PBEsol predicts that IrF3 (11-20) (R-3c, No. 167) (d_slab = 4.9 Å) has an electron affinity of 6.39 eV.
WC predicts that a neutral missing molybdenum atom in Mo2ZrN3 (P6_3/mcm, No. 193) (36-atom host supercell) has a N(E) within ~0.4 eV of E_F of 0.398 states/eV per atom.
TM predicts that scandium at the tantalum position in IrTaSi (Pnma, No. 62) (site fraction 1/8) has a N(E) within ~0.4 eV of E_F of 0.382 states/eV per atom.
optB88-vdW gives Pd6Ge2Sb (10-10) (P-62m, No. 189) (d_slab = 18.5 Å) (remark: doubtful: it includes the strain energy of another functional's geometry) a surface energy per unit area of 1.42 J m-2.